First-principles data

We ran LAK on r2SCAN geometries on an O atom (bonded to 1 In, 1 Ga and 2 Zn; 3.43 Å from the defect) at an O vacancy (charge 0; the missing O was bonded to 2 Ga and 1 Zn; nearest metals Ga at 2.3 Å, Zn at 2.7 Å, Ga at 3.1 Å, Ga at 3.2 Å and Zn at 3.5 Å) in amorphous InGaZnO4 (remark: such values missed their lab check; a learned potential made the glass; includes a lasting rearrangement of the glass) and found that its quadrupole coupling C_Q of ¹⁷O is 2.87 MHz.
We ran LC-ωPBE-D3(BJ)/SMD//B3LYP-D4 on the Ge(OH)3-NHGe(OH)3 + H2O2 reaction (aq, Ge–N cleavage, O–O retained, cluster model of oxidized Ge nitride surface) (explicit solvation by 3 further H2O, 1 mol dm⁻³ etchant, by an associative mechanism) (remark: this method missed its lab check; the change with temperature is unreliable) and found that its log10 of the Eyring rate per bond in s⁻¹ (80 °C, 1 mol/L of etchant) is 2.2.
We ran ωB97M-V//ωB97X-D3(BJ) on the gas-phase dissociation GeCl3(OtBu)⁻ → GeCl2(OtBu) + Cl⁻ (remark: not checked against measurements) and found that its dissociation energy at 0 K is 1.85 eV.
When the reaction SiH3CH3(g) → SiH2CH3* + H* (dissociative adsorption) at two neighbouring top atoms (bare C and bare C) on otherwise H-covered 4H-SiC(000-1) (0.98 nm² cell) is calculated with r2SCAN+rVV10, the zero-point correction to the adsorption energy before reaction is 0.02 eV and the zero-point correction to the reaction energy (from the separated reactants to the product) is 0.17 eV.
We ran RPBE at r2SCAN's lattice on a tin-for-zinc substitution complexed with the hydrogen interstitial in ZnO (zinc oxide) (charge +1, Cs symmetry, local vibrational mode: the 2nd highest of 4, a bend or wag of H across its bond to O) and found that its harmonic wavenumber is 877 cm-1.
We ran transition-state theory on ωB97M-V//r2SCAN+rVV10 on the reaction [C6H5S]* + Ru(tmm)(CO)3 → [C6H5S]Ru(tmm)(CO)2* + CO (Ru(tmm)(CO)3 = tricarbonyl(trimethylenemethane)ruthenium) at a full inhibitor layer of benzenethiol (bound by PhSH + NH2* → C6H5S* + NH3; 3.4 per nm²) on a-Si3N4 slab terminated by NH2 (4.3 nm⁻²) and NH (4.3 nm⁻²) (surface cell area 1.16 nm², p = 10 Pa) (remark: not checked against measurements; a higher saddle may lie on the way; an unconfirmed saddle; its edge-sharing tetrahedra may be unusually reactive; one patch of a glass that a learned potential made; the slab has a lower form; with estimated vibrations) and found that its log10 of the rate constant of the reaction from the adsorbed state in s⁻¹ (250 °C) is -15.5.
When the Si-terminated fluorite CoSi2(111) / 11.4 N atoms per nm² / Si-terminated fluorite CoSi2(111) junction (listed from the bottom up, close-packed rows parallel, the two leads twinned) is calculated with RPBE (remark: the same calculation in r2SCAN missed its lab check; an idealized interface; a lower structure may exist), the work of separation (at the weakest cut) is 1.60 J/m².
We ran HSE06//r2SCAN+rVV10 on the removal of one surface atom as H2O(g) on initially bare anatase TiO2(101) surface at an adsorbed HF coverage of 2.6 nm⁻² (lateral cell area of 1.16 nm²) (remark: not checked against measurements; an upper bound) and found that its removal energy (at the easiest site found, with any ligands taken from the surface) is 1.14 eV.
We ran LDA on monoclinic (P21/c) ZrO2 with Ge on 3.12% of the cation sites and Ti on 3.12% of the cation sites (stress-free, one quasi-random Zr30GeTiO64 cell) (remark: not checked against measurements) and found that its mean optical permittivity is 5.35.
When a C atom (in C4F3; bonded to 2 F and C) of reacted hexafluorobutadiene (split into 3 × F (on Al and Ru) and C4F3 (on Al and Ru)) on clean (110) surface of RuAl (adsorption density 1.00 nm⁻²) is calculated with r2SCAN+rVV10 (remark: other products may be lower), the shortest bond length C-F is 1.31 Å, the longest bond length C-F is 1.33 Å, the bond length C-C is 1.33 Å and the height above the adsorbate-free surface's top heavy atom is 2.7 Å.
We ran r²SCAN on an O atom (bonded to 1 Ga and 3 Zn; 3.16 Å from the defect) at interstitial H (charge -1; as H on metal; nearest metals Zn at 1.6 Å, Zn at 1.8 Å, Zn at 2.8 Å, Zn at 3.2 Å and Ga at 3.3 Å) in amorphous oxide of Ga and Zn in the atomic ratio 1:2 (remark: not checked against measurements; a learned potential made the glass; usually not the lowest form at this charge; includes a lasting rearrangement of the glass; without the cell's charged background, about 0.2 eV higher per unit of positive charge; with the core hole its sign may differ) and found that its initial-state O 1s binding-energy shift (relative to its element's mean in the defect-free film) is 0.44 eV and its initial-state O 1s binding-energy shift (relative to the same atom without the defect) is -0.11 eV.
When the reaction Ru(dmbd)(CO)3 → C9H9O3Ru* + H* (dissociative adsorption; dmbd = 2,3-dimethylbutadiene) on Pt(111), with a quarter layer of O in fcc hollows (2×2) (1.07 nm² cell) is calculated with RPBE//r2SCAN+rVV10 (remark: not checked against measurements; its electronic state is in doubt), the reaction energy (from the separated reactants to the product) is 2.30 eV and the reaction energy (from the separated reactants to the product, at the best site found) is 1.42 eV.
When an O atom (neighbours Ga at 1.86 Å (which has 4 O), In at 2.10 Å (5 O), In at 2.27 Å (6 O); 2.73 Å from the defect) at an O vacancy (charge +2; the missing O was bonded to 1 In, 1 Ga and 2 Zn; nearest metals Zn at 2.0 Å, Zn at 2.3 Å, In at 2.6 Å, Ga at 2.9 Å and Ga at 3.2 Å) in amorphous In-Ga-Zn oxide (In:Ga:Zn = 5:1:3) (1 eV broadening, energy scale calibrated to ZnO's measured peak) is calculated with r2SCAN with half a core hole (remark: such values missed their lab check; a learned potential made the glass; includes a lasting rearrangement of the glass), the onset of the O K-edge absorption (where the cross-section reaches 0.25 Mb) is 531.41 eV, the centroid of the O K-edge absorption (over 528 to 548 eV) is 538.37 eV, the peak energy of the O K-edge absorption (1st of 4 peaks) is 533.6 eV, the peak energy of the O K-edge absorption (2nd of 4 peaks) is 537.0 eV, the peak energy of the O K-edge absorption (3rd of 4 peaks) is 539.1 eV and the peak energy of the O K-edge absorption (4th of 4 peaks) is 545.6 eV.
When the F⁻-induced scission of the Sn–O bond of Sn(OH)3-OSi(OH)3 (a model cluster for Sn silicate) in water (3 additional explicit water molecules, 1 M etchant, pathway in which the metal first binds the incoming group) is calculated with ωB97M-V/C-PCM//B3LYP-D4 (remark: this method missed its lab check; the change with temperature is unreliable; the metal has fewer neighbors than in many solids, so may react far more easily than its film; the metal may hold too few waters; ωB97M-V's barriers on metals are below measured ones; forms with a further bridge, which can be much lower, were left out), the log10 of the Eyring rate per bond in s⁻¹ (80 °C, 1 mol/L of etchant) is 7.8.
We ran r²SCAN on the 13 O atoms (those within 4 Å of the defect) at an O vacancy (charge +2; the missing O was bonded to 1 Ga and 2 Zn; nearest metals Zn at 2.0 Å, Ga at 2.1 Å, Zn at 2.3 Å, In at 3.5 Å and Ga at 3.6 Å) in amorphous mixed oxide of indium, gallium and zinc in the atomic proportions 4:2:3 (remark: not checked against measurements; a learned potential made the glass; without the cell's charged background, about 0.2 eV higher per unit of positive charge) and found that its mean initial-state O 1s binding-energy shift (relative to the same atoms without the defect) is 0.34 eV.
When an O atom (bonded to 1 In, 1 Ga and 2 Zn; 3.83 Å from the defect) at interstitial H (charge -1; as a hydroxyl; nearest metals Zn at 2.3 Å, Zn at 2.4 Å, Ga at 2.5 Å, In at 2.7 Å and In at 3.0 Å) in amorphous mixed oxide of indium, gallium and zinc in the atomic proportions 1:2:1 is calculated with r²SCAN (remark: such values missed their lab check; a learned potential made the glass; metals trap two of the electrons, and in HSE06 such forms are almost never as stable as charge +1), the quadrupole coupling C_Q of ¹⁷O is 3.61 MHz and the field-gradient asymmetry η is 0.59.
When HN(CH3)2 adsorbed on CoAl(110) exposing both Al and Co atoms is calculated with rev-vdW-DF2, the shortest bond from adsorbate N to surface Co is 2.11 Å and the C-N bond length within the adsorbate is 1.48 Å.
We ran r²SCAN on a carbon-for-oxygen substitution complexed with the hydrogen interstitial in monoclinic zirconia in P21/c (charge +3, at a 3-fold site of O, C1 symmetry, local vibrational mode: the 5th highest of 5, mainly a stretch of O-C) (remark: its lab check passed, but had no case like this) and found that its isotope shift of the harmonic wavenumber (D in place of the defect's H) is -32.4 cm-1, its harmonic H/D wavenumber ratio (D in place of the defect's H) is 1.039, its isotope shift of the harmonic wavenumber (¹³C in place of ¹²C at the defect's C) is -19.8 cm-1 and its isotope shift of the harmonic wavenumber (¹⁸O in place of ¹⁶O at an O 1.46 Å from the defect's C) is -13.9 cm-1.
When an In atom (bonded to 6 O at 2.07 to 2.55 Å) in amorphous In-Ga-Zn oxide (In:Ga:Zn = 4:1:1) (defect-free, quenched sample 4) is calculated with HSE06 on r2SCAN geometries (remark: such values missed their lab check, which had only other elements; a learned potential made the glass), the quadrupole coupling C_Q of ¹¹⁵In is -197 MHz.
We ran PBEsol on LuAlB4 in Cmmm (r2SCAN structure, axes c < a < b) and found that its ballistic conductance per area (across the (111) plane) is 0.443 ×10¹⁵ S/m².
We ran CCSD(T)//ωB97X-D3(BJ) on the gas-phase dissociation AlMe(AsH3) → AlMe + AsH3 (remark: not checked against measurements) and found that its bond dissociation energy at 0 K is 0.05 eV.
When anatase TiO2 co-doped with 1 Er on Ti and 1 F on O sites per 8 formula units (lowest arrangement found, stress-free, space group Cmm2) is calculated with r2SCAN+rVV10 (remark: not checked against measurements), the effective coordination number of Er is 5.8, the largest displacement of Er from its ideal site is 0.02 Å, the largest displacement of O from its ideal site is 0.37 Å and the largest displacement of F from its ideal site is 0.63 Å.
When BaTiO3 perovskite with 2 Ta on Ti sites and 1 barium vacancy per 8 f.u. (lowest-energy ordering found, stress-free Cm structure, pseudocubic setting with a ≤ b ≤ c, clamped single-domain response at 0 K) is calculated with LDA (remark: the same calculation in r2SCAN+rVV10 missed its lab check; the cell is polar, so this may be a frozen ferroelectric's response), the lowest principal static permittivity is 53.7, the middle principal static permittivity is 95.4 and the highest principal static permittivity is 97.9.
When the gas-phase complex formed between MoO2F2 and CH3OH prior to the addition step that gives MoO(CH3O)(OH)F2 (2S+1 = 1) is calculated with ωB97X-D3(BJ), the entropy at 298 K and 1 bar relative to the separated reactants is -154.3 J/(mol K) and the total Hirshfeld charge on the first reactant's atoms is -0.23 e.
We ran CCSD(T)-corrected RPA+rSE//r2SCAN+rVV10 on HfCl4 on amorphous SiO2 with 4.1 Si-CH3 groups/nm² (not dissociated, surface concentration 0.69E14 cm-2) (remark: not checked against measurements; one small patch, and a learned potential made the glass; at best metastable, as a reacted form is lower in r2SCAN+rVV10) and found that its adsorption energy (negative if bound) is -0.90 eV.
We ran rev-vdW-DF2 on an ordered monolayer of the sulfonic acid C8H18O3S (R-SO3H → RSO3* + ½ H2, R = octyl) on clean W(110) (remark: this kind of calculation missed its lab check) and found that its packing density with the lowest energy per molecule (out of 3.54, 4.04 and 4.72) is 4.72 molecules/nm².
We ran r²SCAN on C substituting for Si at the coincidence interface of B20 CoSi(001) with N-terminated TiN(111) (one solute atom per 1.15 nm², matched at 6:15 surface cells, rotated by 0°, TiN strained by 1.5% and -2.4%) (remark: not checked against measurements; an idealized interface, with no sites tried inside the TiN; may not be fully relaxed; the host has moments that may be an artifact; the interface was relaxed in a higher electronic state) and found that its free-surface segregation energy from a substitutional site in bulk CoSi (negative if bound) (solute on the CoSi fracture surface) is -1.44 eV.
We ran PBE0-D3(BJ)//ωB97X-D3(BJ) on the reaction SnCl3(OAc)(g) + e⁻ → SnCl2(OAc)(g) + Cl⁻(g) (remark: not checked against measurements) and found that its thermochemical threshold energy at 0 K is -0.08 eV.
When one Re atom on free-standing monolayer 1H-MoS2 with O in place of one S of the upper face (where it lands from below) is calculated with r2SCAN+rVV10 (remark: this method missed its lab check), the height above the sheet's mid-plane is -2.79 Å.
When titanium-doped HfO2 in the polar Pca2_1 phase, Ti on 12.5% of cation sites (one Hf28Ti4O64 quasi-random supercell as a single-domain (001) film, equibiaxial strain of 0%, Voigt axes set with 1 on the long axis and 3 on the polarization vector counted from the fluorite structure) is calculated with PBEsol (remark: not checked against measurements), the piezoelectric constant d33,f of a clamped film (along its normal) is -5.03 pm/V.
We ran optB88-vdW//rev-vdW-DF2 on Cu(dmap)2 adsorbed on Al-terminated θ-CuAl2(001) (dmap: 1-dimethylamino-2-propoxide) (remark: the same calculation in rev-vdW-DF2 missed its lab check) and found that its adsorption energy (negative if bound) is -4.84 eV and its formation energy (against Cu(s), CH4(g), H2O(g), NH3(g) and H2(g)) is 5.45 eV.
We ran PBE0-D3(BJ)//ωB97X-D3(BJ) on the gas-phase dissociation W(CO)5(N2) → W(CO)4(N2) + CO (remark: not checked against measurements) and found that its bond dissociation energy at 0 K is 2.00 eV.